formula  case  theory  remark  result
amorphous InGaZnO₄ (a-InGaZnO₄)  O atom (bonded to 1 In, 1 Ga and 2 Zn; 2.99 Å from the defect) at an O vacancy holding two H (charge +2; as one H on metal and a hydroxyl; the missing O was bonded to 3 In and 1 Zn; nearest metals Zn at 1.7 Å, In at 2.2 Å, In at 2.3 Å, In at 2.5 Å and Zn at 3.0 Å)  r²SCAN  such values missed their lab check; a learned potential made the glass  ¹⁷O NMR quadrupolar coupling parameter C_Q 3.94 MHz; η_Q 0.31
amorphous 1:2:1 indium-gallium-zinc oxide  O atom (bonded to 2 Ga and 1 Zn at 1.85 to 1.90 Å), defect-free, melt-quenched sample 4  HSE06 on r²SCAN geometries  such values missed their lab check; a learned potential made the glass  ¹⁷O NMR quadrupolar coupling parameter C_Q 5.75 MHz
amorphous In-Ga-Zn oxide (In:Ga:Zn = 4:2:3)  O atom (bonded to 2 In and 1 Zn; to 2 In and 2 Zn without the defect; 2.23 Å from the defect) at interstitial H (charge -1; as a hydroxyl; nearest metals Zn at 2.3 Å, Zn at 2.3 Å, Zn at 2.5 Å, In at 2.7 Å and In at 3.1 Å)  HSE06 on r²SCAN geometries  such values missed their lab check; a learned potential made the glass; it may ionize in a larger cell; metals trap two of the electrons, and in HSE06 such forms are almost never as stable as charge +1  ¹⁷O NMR quadrupolar coupling parameter C_Q 4.75 MHz
amorphous 5:1:3 indium-gallium-zinc oxide  O atom (bonded to 4 In; 2.22 Å from the defect) at interstitial H (charge +1; as a hydroxyl; nearest metals In at 2.6 Å, Zn at 2.6 Å, In at 2.6 Å, In at 2.6 Å and In at 2.7 Å)  HSE06 on r²SCAN geometries  such values missed their lab check; a learned potential made the glass  ¹⁷O NMR quadrupolar coupling parameter C_Q 2.46 MHz
amorphous In-Ga oxide (In:Ga = 1:2)  O atom (bonded to 1 In and 2 Ga at 1.82 to 2.12 Å), defect-free, quenched sample 1  r²SCAN with semicore states  such values missed their lab check; a learned potential made the glass  ¹⁷O NMR quadrupolar coupling parameter C_Q 5.12 MHz
amorphous oxide of In and Ga in the atomic ratio 1:5  O atom (bonded to 1 In and 3 Ga; 3.48 Å from the defect) at interstitial H (charge -1; as a hydroxyl; nearest metals Ga at 2.5 Å, In at 2.6 Å, Ga at 2.7 Å, Ga at 3.0 Å and Ga at 3.1 Å)  HSE06 on r²SCAN geometries  such values missed their lab check; a learned potential made the glass; metals trap two of the electrons, and in HSE06 such forms are almost never as stable as charge +1  ¹⁷O NMR quadrupolar coupling parameter C_Q -2.79 MHz
amorphous 2:1:1 indium-gallium-zinc oxide  O atom (bonded to 1 In, 1 Ga and 1 Zn; 2.79 Å from the defect) at an O vacancy (charge 0; the missing O was bonded to 2 Ga and 1 Zn; nearest metals Ga at 1.4 Å, Ga at 1.5 Å, Zn at 2.1 Å, Ga at 2.8 Å and Ga at 3.7 Å)  r²SCAN  such values missed their lab check; a learned potential made the glass  ¹⁷O NMR quadrupolar coupling parameter C_Q 5.14 MHz; η_Q 0.03
amorphous Ga₂O₃ (a-Ga₂O₃)  O atom (bonded to 3 Ga; 2.53 Å from the defect) at an O vacancy holding one H (charge -1; as H on metal; the missing O was bonded to 3 Ga; nearest metals Ga at 1.8 Å, Ga at 1.9 Å, Ga at 2.4 Å, Ga at 3.3 Å and Ga at 3.6 Å)  HSE06 on r²SCAN geometries  such values missed their lab check; a learned potential made the glass; metals trap two of the electrons, and in HSE06 such forms are almost never as stable as charge +1  ¹⁷O NMR quadrupolar coupling parameter C_Q 6.75 MHz
amorphous 1:3:6 indium-gallium-zinc oxide  O atom (bonded to 2 Ga and 1 Zn; to 1 In, 2 Ga and 1 Zn without the defect; 2.98 Å from the defect) at interstitial H (charge -1; as a hydroxyl; nearest metals Ga at 2.3 Å, Zn at 2.4 Å, Zn at 2.5 Å, Zn at 2.6 Å and Zn at 2.6 Å)  r²SCAN  such values missed their lab check; a learned potential made the glass; metals trap two of the electrons, and in HSE06 such forms are almost never as stable as charge +1; includes a lasting rearrangement of the glass  ¹⁷O NMR quadrupolar coupling parameter C_Q 3.17 MHz; η_Q 0.56
amorphous 1:3:2 indium-gallium-zinc oxide  O atom (bonded to 1 In, 2 Ga and 1 Zn at 1.93 to 2.24 Å), defect-free, melt-quenched sample 3  LAK on r²SCAN geometries  such values missed their lab check; a learned potential made the glass; the sign means little, as η is near 1  ¹⁷O NMR quadrupolar coupling parameter C_Q -2.41 MHz
amorphous 3:1:2 indium-gallium-zinc oxide  O atom (bonded to 2 In, 1 Ga and 1 Zn at 1.90 to 2.41 Å), defect-free, melt-quenched sample 1  HSE06 on r²SCAN geometries  such values missed their lab check; a learned potential made the glass  ¹⁷O NMR quadrupolar coupling parameter C_Q 3.65 MHz
amorphous In-Ga-Zn oxide (In:Ga:Zn = 2:2:1)  O atom (bonded to 2 In and 1 Ga at 1.84 to 2.13 Å), defect-free, quenched sample 3  r²SCAN  such values missed their lab check; a learned potential made the glass  ¹⁷O NMR quadrupolar coupling parameter C_Q 3.75 MHz; η_Q 0.62
amorphous 5:1:6 indium-gallium-zinc oxide  O atom (bonded to 3 In and 1 Zn at 1.99 to 2.20 Å), defect-free, melt-quenched sample 3  r²SCAN with semicore states  such values missed their lab check; a learned potential made the glass; the sign means little, as η is near 1  ¹⁷O NMR quadrupolar coupling parameter C_Q 1.75 MHz
amorphous In₂O₃ (a-In₂O₃)  O atom (bonded to 4 In; to 3 In without the defect; 3.97 Å from the defect) at interstitial H (charge -1; as a hydroxyl; nearest metals In at 2.6 Å, In at 2.7 Å, In at 2.8 Å, In at 2.8 Å and In at 3.1 Å)  HSE06 on r²SCAN geometries  such values missed their lab check; a learned potential made the glass; it may ionize in a larger cell; metals trap two of the electrons, and in HSE06 such forms are almost never as stable as charge +1; includes a lasting rearrangement of the glass  ¹⁷O NMR quadrupolar coupling parameter C_Q 1.54 MHz
amorphous 1:1:2 indium-gallium-zinc oxide  O atom (bonded to 4 Zn at 1.91 to 2.01 Å), defect-free, melt-quenched sample 1  HSE06 on r²SCAN geometries  such values missed their lab check; a learned potential made the glass; the sign means little, as η is near 1  ¹⁷O NMR quadrupolar coupling parameter C_Q 0.60 MHz
amorphous 2:3:1 indium-gallium-zinc oxide  O atom (bonded to 2 In and 2 Ga at 1.92 to 2.36 Å), defect-free, melt-quenched sample 1  HSE06 on r²SCAN geometries  such values missed their lab check; a learned potential made the glass  ¹⁷O NMR quadrupolar coupling parameter C_Q 2.55 MHz
amorphous In-Ga oxide (In:Ga = 2:1)  O atom (bonded to 2 In and 1 Ga; 3.74 Å from the defect) at an O vacancy (charge +2; the missing O was bonded to 1 In and 2 Ga; nearest metals Ga at 2.3 Å, Ga at 2.4 Å, In at 2.4 Å, Ga at 3.1 Å and Ga at 3.1 Å)  HSE06 on r²SCAN geometries  such values missed their lab check; a learned potential made the glass; the structure isn't a minimum in HSE06; includes a lasting rearrangement of the glass  ¹⁷O NMR quadrupolar coupling parameter C_Q 3.24 MHz
amorphous oxide of In and Ga in the atomic ratio 1:1  O atom (bonded to 1 In and 2 Ga; 2.68 Å from the defect) at an O vacancy holding two H (charge 0; as two H on metals; the missing O was bonded to 1 In and 2 Ga; nearest metals Ga at 1.9 Å, Ga at 2.0 Å, In at 2.2 Å, In at 3.5 Å and Ga at 3.7 Å)  LAK on r²SCAN geometries  such values missed their lab check; a learned potential made the glass  ¹⁷O NMR quadrupolar coupling parameter C_Q 3.96 MHz